Calculated properties

a-InGaZnO4 obtained at a quenching rate of 3 K ps⁻¹, In atom (neighbours O at 2.05, 2.07, 2.10 and 2.20 Å; nearest metal Ga at 2.98 Å; 2.12 Å from the defect) at an O vacancy (charge +1; the missing O was bonded to 2 In, 1 Ga and 1 Zn; nearest metals Ga at 1.6 Å, Zn at 2.0 Å, In at 2.1 Å, In at 2.5 Å and Zn at 3.3 Å) by HSE06 on r2SCAN geometries (remark: not checked against measurements; a learned potential made the glass; this method's Ga and In couplings were 30 to 70% too small in two measured radicals; the isotropic part lacks core polarization; this form is never the stable one in HSE06) => isotropic part of the ¹¹⁵In hyperfine tensor 440 MHz, A_min(¹¹⁵In) (hyperfine principal value of smallest magnitude) 402 MHz, ¹¹⁵In hyperfine coupling tensor principal component (intermediate in magnitude) 405 MHz, principal ¹¹⁵In hyperfine coupling constant of greatest magnitude 514 MHz